Simulation summary

Formula	Space group	Case	Functional	Remark	Result
rock salt AlN with Ca on 12.5% of the cation sites and compensating vacancies on 4.17% of the N sites	-	stress-free, one quasi-random Al42Ca6N46 cell	PBEsol	the same calculation in r2SCAN+rVV10 missed its lab check	energy relative to the wurtzite-type (B4) structure 208.5 meV per formula unit
AlCTa2	P6_3/mmc, hexagonal	vacancy-mediated Cd diffusion, on the Al sublattice, in a pair with one Al vacancy	PBEsol on r2SCAN geometries	the same calculation in r2SCAN missed its lab check	diffusion activation energy at constant vacancy concentration 0.73 eV
m-zirconia	-	Nb dopant on a Zr site adjacent to a Cl dopant on an O site, charge -1, spin 1/2, on the O site with 3 Zr at a mean 2.09 Å, about C1 symmetry, nucleus: Zr with 7 O at 2.11 to 2.31 Å, 3.02 Å from the atom with the most spin	r2SCAN on HSE06 geometries	-	N↑ − N↓ in the atom's Voronoi cell -0.038 electrons
Si–N bond cleavage in the silicon nitride cluster model Si(NH2)3-NHSiH3 by HF with H3PO4 in aqueous solution	-	microsolvated by 3 additional H2O, c(preassociated etchant) = 1 mol/L, competing associative path, not the lowest path found	ωB97M-V/SMD//B3LYP-D4	this method missed its lab check; the vibrations don't confirm a saddle; ωB97M-V's Si-N barriers are far below those from measured etch rates	Gibbs free energy barrier at 25 °C (largest rise from the reactants or any preceding minimum) 50.7 kJ mol⁻¹
atomic C adsorbed on Al/Co-terminated CoAl(110) precovered with 6.6 O per nm²	-	0.91 nm² cell	RPBE//rev-vdW-DF2	the same calculation in rev-vdW-DF2 missed its lab check on clean surfaces	reaction energy of formation from gaseous CH4 and gaseous H2 1.78 eV; shift in adsorption energy vs. the clean surface (positive if weaker) -0.17 eV
planar-constrained hexagonal h-GaN with 33.3% of the cations replaced by Lu	-	in-plane lattice fixed to that of wurtzite (0001) at +3% biaxial strain, one Ga32Lu16N48 special quasirandom structure	r2SCAN+rVV10	-	volume per cation site 24.70 Å^3; c/a lattice parameter ratio 1.379; average biaxial film stress σ_f (compressive negative) -4.7 GPa
alpha-alumina	-	Cu interstitial, total spin moment of 0 μB in the +1 charge state and 1 μB in the 0 charge state	HSE06	one charge is never the lowest (negative U); such values missed their lab check	energy released on relaxing charge state +1 from the equilibrium geometry of charge state 0 to its own 1.98 eV; mean number of phonons emitted (Huang–Rhys factor) on relaxing in charge state +1 from the charge 0 geometry 45; effective phonon energy ħΩ in charge state +1, along the +1/0 configuration coordinate 38 meV; effective phonon energy ħΩ in charge state 0, along the +1/0 configuration coordinate 35 meV; 0 K emission peak width (FWHM) for capture of a VBM hole by the 0 charge state 0.72 eV
In2O3 with an amorphous structure	-	O atom (of those within 4 Å) whose 1s level changes most at an O vacancy (charge 0)	r2SCAN ΔSCF	not checked against measurements; a learned potential made the glass; most sites may ionize in a larger cell; some sites aren't minima in HSE06; some sites include a lasting rearrangement of the glass	O 1s XPS binding-energy shift from the element's mean in the defect-free film (21-site average) 0.06 eV; minimum ΔE_B(O 1s) over 21 sites, referenced to the mean for O in the defect-free film -0.34 eV; E_b(O 1s, highest of 21 sites) − E_b(O 1s, defect-free film mean) 0.54 eV; site-to-site variation (1σ) in the O 1s core-level shift across 21 sites 0.28 eV; mean O 1s core-level binding-energy shift over the 8 sites bonded to 3 In (relative to the O mean in the defect-free film) -0.08 eV; mean O 1s core-level binding-energy shift over the 13 sites bonded to 4 In (relative to the O mean in the defect-free film) 0.14 eV